Computed values

According to RPBE//rev-vdW-DF2, the reaction Cu(acac)* + H* → Cu* + Hacac* on Al/Cu-terminated η2-CuAl(001) (axes b < c < a) (Hacac: acetylacetone (enol), acac: acetylacetonate) (remark: this method puts whole depositions too far uphill) has a surface reaction energy ΔE, each adsorbate in its own cell of 0.16 eV.